Ru1 V6 W1 (space group Amm2, no. 38), 99Ru Mössbauer resonance by r²SCAN → isomer shift against Ru metal (Ru) 0.23 mm/s, quadrupole coupling (Ru) 0.04 mm/s, field gradient Vzz (Ru) 0.45 ×10²¹ V/m², field gradient's asymmetry (Ru) 0.07
Rh1 Ru1 Si2 (space group Cm, no. 8), 99Ru Mössbauer resonance by r²SCAN → isomer shift against Ru metal (Ru) -0.44 mm/s, quadrupole coupling (Ru) -0.38 mm/s, field gradient Vzz (Ru) -4.90 ×10²¹ V/m², field gradient's asymmetry (Ru) 0.44